formula; symmetry; theory; calculated difference between the lowest direct and fundamental band gaps (E_dir − Eg) in DD-RSH-CAM [eV]
ordered Ba0.5Ca0.5Be2N2; P4/nbm; DD-RSH-CAM with spin-orbit coupling; 0.03
GeS2; I-42d; DD-RSH-CAM with spin-orbit coupling; 0.01
BaLuHO2; P4/mmm; DD-RSH-CAM with spin-orbit coupling; 0.38
Ca3MgTe4O16; P2; DD-RSH-CAM with spin-orbit coupling; 0.00
GaAl3Te5; R32; DD-RSH-CAM with spin-orbit coupling; 0.05
Zn5P2Se2; P-4m2; DD-RSH-CAM with spin-orbit coupling; 0.00
CsNaF2; Pnma; DD-RSH-CAM with spin-orbit coupling; 0.04
LaMoB4; Pbam; DD-RSH-CAM with spin-orbit coupling; 0.09
orthorhombic perovskite yttrium orthoscandate; -; DD-RSH-CAM with spin-orbit coupling; 0.07
Al3SbTe3; R3m; DD-RSH-CAM with spin-orbit coupling; 0.02
silver bismuth sulphide; P3121; DD-RSH-CAM with spin-orbit coupling; 0.47
Sr3PbSe3S; Pm-3m; DD-RSH-CAM with spin-orbit coupling; 0.00
ordered In0.25Ga0.75N; Pmn21; DD-RSH-CAM with spin-orbit coupling; 0.00
NaBa4Lu3H6O6; P21/c; DD-RSH-CAM with spin-orbit coupling; 0.19
arsenic anhydride; C2/c; DD-RSH-CAM with spin-orbit coupling; 0.19
Sr3Cd2As2S2; R-3m; DD-RSH-CAM with spin-orbit coupling; 0.04